DFT results

amorphous InGaZnO4, O atom (bonded to 1 Ga and 2 Zn; 3.74 Å from the defect) at an O vacancy (charge 0; the missing O was bonded to 1 Ga and 2 Zn; nearest metals Zn at 1.8 Å, Zn at 2.4 Å, Ga at 3.5 Å, Zn at 3.6 Å and Zn at 3.6 Å) | HSE06 on r2SCAN geometries (remark: such values missed their lab check; a learned potential made the glass; it may ionize in a larger cell; includes a lasting rearrangement of the glass) | ¹⁷O quadrupole coupling constant (C_Q): -4.31 MHz
reaction Mo(PhEt)2* + O* → Mo(cyclo[C(CHCH3)CHCHCHCHCH])(PhEt)* + OH* on Mo(111), PhEt: ethylbenzene | harmonic transition-state theory on optB88-vdW//rev-vdW-DF2 (remark: the same calculation in rev-vdW-DF2 missed its lab check on barriers) | log10 of the reverse reaction rate per site in s⁻¹ at unit coverages and 300 °C: -15.7